Compound & System & Functional & Remark & Result \\
\hline
parallel bilayer of GaSe-type InS on ZrSe2 midway between AbC AbbA and AbC BccB stacking & sites labeled bottom to top, uppercase for anions and lowercase for cations, strained to the same lattice parameter & r2SCAN+rVV10 & not checked against measurements & energy relative to AbC AbbA stacking 22.37 meV per unit cell; van der Waals gap (distance between facing atomic planes) 3.208 Å; electrostatic potential jump from the vacuum below to the vacuum above 3.0 mV \\
bilayer of GaSe-type Ga2SSe (Se-Ga-Ga-S from the bottom) on ZrS2 in AbC CaaC stacking & sites labeled bottom to top, uppercase for anions and lowercase for cations, strained to the same lattice parameter & r2SCAN+rVV10 & not checked against measurements & energy relative to AbC AbbA stacking 69.59 meV per unit cell; van der Waals gap (distance between facing atomic planes) 3.725 Å; electrostatic potential jump from the vacuum below to the vacuum above -84.8 mV \\
parallel bilayer of GaSe-type AlS on HfS2 in AbC CaaC stacking & sites labeled bottom to top, uppercase for anions and lowercase for cations, strained to the same lattice parameter & optB86b-vdW & not checked against measurements & energy relative to AbC AbbA stacking 68.44 meV per unit cell; van der Waals gap (distance between facing atomic planes) 3.595 Å; electrostatic potential jump from the vacuum below to the vacuum above 128.4 mV \\
bilayer of GaSe-type Ga2SSe (S-Ga-Ga-Se from the bottom) on SnS2 midway between AbC AbbA and AbC BccB stacking & sites labeled bottom to top, uppercase for anions and lowercase for cations, strained to the same lattice parameter & HSE06-D3(BJ) on r2SCAN+rVV10 geometries & not checked against measurements; sensitive to the layer spacing, which this method didn't relax & energy relative to AbC AbbA stacking 23.32 meV per unit cell \\